DFT results

BLYP gives VW<sub>3</sub>CN<sub>3</sub> (P3m1, no. 156) (remark: doubtful: it includes the strain energy of another functional's geometry) a formation energy per atom of -0.40 eV per atom.
r²SCAN predicts that chalcopyrite BeSiN<sub>2</sub> (I-42d, no. 122) has a formation energy per atom of -1.44 eV per atom.